First-principles data

Q: What does PBEsol ΔSCF on r2SCAN+rVV10 geometries give for a surface Zn atom (bonded to 3 O, and to S of the adsorbate; 0.1 Å above the adsorbate-free surface's top heavy atom; Zn-O 1.96 to 2.09 Å, Zn-adsorbate S 2.34 Å) beside reacted H2S (split into SH (on Zn) and H (on O)) on pristine (10-10)-oriented slab of wurtzite-phase ZnO (coverage 0.75 per nm²) (remark: its lab check passed, but had no case like this; its calibration, in a metal, may not carry over; other products may be lower)?
A: The Zn 2p3/2 core ionization energy (relative to the vacuum level of the surface with no adsorbate, calibrated using one experimental peak) is 1026.82 eV.